First-principles data

rev-vdW-DF2 predicts that the reaction Me-amd* → CH3NC(CH2)NCH3* + H* on Ru(10-11) (Me-amd: N,N'-dimethylacetamidinate) has a breaking C-H bond distance at the TS of 1.42 angstrom, a magnitude of the imaginary frequency at the transition state in the rigid-slab approximation of 716 cm⁻¹, a net atomic Bader charges summed over the adsorbate in the transition state of -0.77 e and a zero-point energy contribution to the forward activation barrier of -0.17 eV.
rev-vdW-DF2 predicts that the elementary step CHCHCHCCCHO* + * → CCHCHCCCHO* + H* on Rh(211) has a breaking C-H bond distance at the TS of 1.55 angstrom, a magnitude of the imaginary frequency at the transition state in the rigid-slab approximation of 745 cm⁻¹, a net atomic Bader charges summed over the adsorbate in the transition state of -0.97 e and a zero-point energy contribution to the forward activation barrier of -0.14 eV.
rev-vdW-DF2 gives H transfer from adsorbed Cp to the N/Ti-terminated TiN(100) surface to form cyclo[CCHCHCHCH]* and H* a breaking C-H bond distance at the TS of 1.62 angstrom, a magnitude of the imaginary frequency at the transition state in the rigid-slab approximation of 546 cm⁻¹, a net atomic Bader charges summed over the adsorbate in the transition state of -0.61 e and a zero-point energy contribution to the forward activation barrier of -0.14 eV.
rev-vdW-DF2 predicts that the CHCHCHCHCH + O → CHCHCCHCH + OH reaction with all species adsorbed on Mo(110) has a breaking C-H bond distance at the TS of 1.50 angstrom, a hydrogen-oxygen distance in the activated complex (bond being formed) of 1.25 angstrom, a magnitude of the imaginary frequency at the transition state in the rigid-slab approximation of 1425 cm⁻¹, a net atomic Bader charges summed over the adsorbate in the transition state of -2.64 e and a zero-point energy contribution to the forward activation barrier of -0.17 eV.